Simulation summary

[r²SCAN] Sr2LiO2I (space group R-3m): enthalpy of formation = -2.4 eV/atom
[PET-OMat-S (machine-learned potential)] CuPd2Ta (space group P4/mmm): mean atomic volume = 15 Å³/atom
[r²SCAN] CaO8Rb2Se2 (space group R-3m), -1.5% biaxial strain in the (0001) plane: electron effective mass m* = 0.52 m_e
[HSE06] Sr2PtH4 (space group I4/mmm): enthalpy of formation = -0.7 eV/atom
[r²SCAN] As2Cs3K2Rb (space group P3m1): mean atomic volume = 44 Å³/atom
[PBEsol] CdMgPb2Se6Sn2 (space group C2), -1.5% biaxial strain in the (010) plane: ΔE vs. the undeformed cell = 4.019 meV per atom, half-trace of the in-plane stress tensor (compression negative) = -1.621 GPa
[PBEsol] OPrSe2V (space group C2/m), -1.5% biaxial strain in the (001) plane: lattice constant a = 11.19 Å, b-axis length = 3.744 Å, lattice constant c = 8.317 Å, crystal density = 6.974 g cm⁻³, average distance from each atom to its closest neighbor = 2.298 Å, distance from vanadium to the closest atom in its first coordination shell = 1.946 Å
[MACE-MPA-0 (machine-learned potential)] rock-salt zirconium monosulfide: G_VRH = 40.17 GPa, Young's modulus (Voigt–Reuss–Hill average) = 109.8 GPa, C11 = 288.1 GPa, C12 = 60.79 GPa, C44 = 16.46 GPa, Poisson's ratio (Hill) = 0.366
[r²SCAN] MgPbSSe (space group R-3m): mean atomic volume = 23 Å³/atom
[r²SCAN] Cd3ZnS4 (space group R-3m): lattice constant a = 3.784 Å, lattice constant c = 37.33 Å, crystal density = 5.712 g cm⁻³, average distance from each atom to its closest neighbor = 2.663 Å
[PBEsol] Fe3Pt2 (space group P6_3/mmc): mean atomic volume = 16 Å³/atom
[optB86b-vdW] HfSe6Zr2 (space group P-31m), P-31m order with 67% unlike pairs: calculated electronic band gap = 0.4 eV
[MACE-MPA-0 (machine-learned potential)] 2H-barium nickelate (space group P6_3/mmc), -1% biaxial strain in the (0001) plane: ΔE vs. the undeformed cell = 1.919 meV per atom, half-trace of the in-plane stress tensor (compression negative) = -2.303 GPa
[r²SCAN] pyrite-type GeN2, -1% biaxial strain in the (001) plane: direction-averaged hole mass mh (harmonic mean) = 0.509 m_e, ΔE vs. the undeformed cell = 3.786 meV per atom, half-trace of the in-plane stress tensor (compression negative) = -6.665 GPa
[r²SCAN+rVV10] C3H20N4S10 (space group Fmm2): calculated smallest direct gap = 1.746 eV
[r²SCAN] thoreaulite (O6SnTa2), -3% biaxial strain in the (010) plane (remark: doubtful): electron effective mass m* = 1.59 m_e